First-principles data

Q: What does r2SCAN, with independent particles give for Ge2Mn2Na (space group I4/mmm)?
A: The imaginary refractive index k of the film at 193 nm is 2.01 and the real part of the film's complex refractive index at 193 nm is 1.46.

Task: estimate the r2SCAN with the gap of HSE06, with independent particles result for alpha-Mg3Bi2 (space group P-3m1).
Answer: imaginary refractive index k of the film at 193 nm 2.14 and real part of the film's complex refractive index at 193 nm 0.66

Task: estimate the r2SCAN with the gap of HSE06, with independent particles result for V2SiO5 (space group P-1).
Answer: imaginary refractive index k of the film at 193 nm 0.56 and real part of the film's complex refractive index at 193 nm 2.03

Q: What does r2SCAN, with independent particles give for Co5Ga2Mn (space group I4/mmm)?
A: The imaginary refractive index k of the film at 193 nm is 2.01 and the real part of the film's complex refractive index at 193 nm is 1.94.